First-principles data

Zn4PtFeMn2 (space group Pmmm) was studied in DFT-PBEsol, where its heat of formation equals -0.08 eV/atom.
MgBaTe4 (space group P2_1/c) was studied in LAK, where its heat of formation equals -0.89 eV/atom.
InGaPAs (space group P3m1) was studied in DFT-PBE, where its heat of formation equals -0.24 eV/atom.
Within SevenNet-l3i5 (machine-learned potential), Ta3ZrC4 (space group R-3m) is found to have a heat of formation of -0.72 eV/atom.
Hf3ZrO8 (space group P-4m2) was studied in revPBE (remark: doubtful: it includes the strain energy of another functional's geometry), where its heat of formation equals -3.21 eV/atom.
Within vdW-DF-cx, WTiN2 (space group Pmm2) is found to have a heat of formation of -1.46 eV/atom.
Within DFT (LDA), MgCaNH (space group I4_1md) is found to have a heat of formation of -0.78 eV/atom.
Within DFT-PBEsol, Sn4Ag3Au (space group C2/m) is found to have a heat of formation of -0.07 eV/atom.
Within TPSS, NiPtSi2 (space group Pmn2_1) (remark: doubtful: it includes the strain energy of another functional's geometry) is found to have a heat of formation of -0.56 eV/atom.
Within DFT-PBEsol, AlGaNP (space group P3m1) is found to have a heat of formation of -0.54 eV/atom.
Within DFT-r2SCAN, HgCaAs (space group P6_3/mmc) (remark: doubtful: it includes the strain energy of another functional's geometry) is found to have a heat of formation of -0.60 eV/atom.
Within PET-MAD-S 1.6 (machine-learned potential), rock-salt tin monoarsenide is found to have a heat of formation of -0.04 eV/atom.